Task: estimate the PET-MAD-S 1.6 (machine-learned potential) result for B2CV6 (R-3).
Answer: volume 11.2 Å³ per atom